Calculated properties

Task: estimate the transition-state theory on r2SCAN+rVV10 (no better than guessing on published processes) result for the initial uptake of tricarbonyl(1,3-cyclohexadiene)ruthenium after the inhibitor bis(dimethylamino)dimethylsilane (100 Pa; a full layer wherever it stays) on bare TiN(100) vs. amorphous SiO2 (4.1 OH nm⁻²) (precursor at 10 Pa) (remark: this method missed its lab check on sticking probabilities; first steps on ideal surfaces, not a film's selectivity; one patch of a glass that a learned potential made; the slab has a lower form; this approach missed its lab check on selectivity; uptake on SiO2 may be too high; uptake on TiN(100) is rough).
Answer: log10 of the uptake rate ratio, TiN(100) versus SiO2, 150 °C -4.5 and log10 of the uptake rate ratio, TiN(100) versus SiO2, 250 °C -4.1